Computed values

Mg8Pt2Au in Immm was studied in r2SCAN, where its lightness in the CIE L*a*b* color space equals 81, its redness (a*) equals 11, its CIELAB b* equals -1 and its CIELAB chroma equals 11. NbNiPZr in P2₁/m, No. 11 was studied in r2SCAN, where its lightness in the CIE L*a*b* color space equals 75, its redness (a*) equals 0.00, its CIELAB b* equals 1 and its CIELAB chroma equals 1. PSbSn in Cm, No. 8 was studied in r²SCAN+rVV10, where its lightness in the CIE L*a*b* color space equals 83, its redness (a*) equals 0.00, its CIELAB b* equals 1 and its CIELAB chroma equals 1. Within r2SCAN, AlCd₃Pt₄ in P4/mmm, No. 123 is found to have a lightness in the CIE L*a*b* color space of 79, a redness (a*) of 4, a CIELAB b* of 6 and a CIELAB chroma of 7. AlRh₂Zn in Fm3̄m, No. 225 was studied in r2SCAN, where its lightness in the CIE L*a*b* color space equals 76, its redness (a*) equals 1, its CIELAB b* equals -1 and its CIELAB chroma equals 1. NbScZn₄ in F4̄3m, No. 216 was studied in r2SCAN, where its lightness in the CIE L*a*b* color space equals 77, its redness (a*) equals -2, its CIELAB b* equals 4 and its CIELAB chroma equals 5. Within r2SCAN, CuMnNiZn in F4̄3m, No. 216 is found to have a lightness in the CIE L*a*b* color space of 77, a redness (a*) of 0.00, a CIELAB b* of 2 and a CIELAB chroma of 2. Within r2SCAN, CuNTi₂Zr in P4/mmm, No. 123 is found to have a lightness in the CIE L*a*b* color space of 76, a redness (a*) of 4, a CIELAB b* of -3 and a CIELAB chroma of 5. GaN₄Zr₆ in Cmcm, No. 63 was studied in r2SCAN, where its lightness in the CIE L*a*b* color space equals 77, its redness (a*) equals 4, its CIELAB b* equals 1 and its CIELAB chroma equals 4. AgCu₂Ga in Pmmn, No. 59 was studied in r2SCAN, where its lightness in the CIE L*a*b* color space equals 86, its redness (a*) equals 7, its CIELAB b* equals 27 and its CIELAB chroma equals 28. CuSmSn in P6₃mc, No. 186 was studied in r2SCAN, where its lightness in the CIE L*a*b* color space equals 78, its redness (a*) equals 0.00, its CIELAB b* equals 8 and its CIELAB chroma equals 8. La₂Ru₂Y₃ in C2/m, No. 12 was studied in r2SCAN, where its lightness in the CIE L*a*b* color space equals 79, its redness (a*) equals -1, its CIELAB b* equals 1 and its CIELAB chroma equals 1. MgRuPtSn in Pmmm was studied in r2SCAN, where its lightness in the CIE L*a*b* color space equals 77, its redness (a*) equals 1, its CIELAB b* equals 5 and its CIELAB chroma equals 5. Au₂Ca₈Pt₃ in Cmmm, No. 65 was studied in r2SCAN, where its lightness in the CIE L*a*b* color space equals 80, its redness (a*) equals 6, its CIELAB b* equals 4 and its CIELAB chroma equals 7. ZrCu3 in Pmmn was studied in r2SCAN, where its lightness in the CIE L*a*b* color space equals 76, its redness (a*) equals 3, its CIELAB b* equals -2 and its CIELAB chroma equals 3. Bi₂LaO₄Te in P4/mmm, No. 123 was studied in r2SCAN, where its lightness in the CIE L*a*b* color space equals 46, its redness (a*) equals -2, its CIELAB b* equals -14 and its CIELAB chroma equals 14.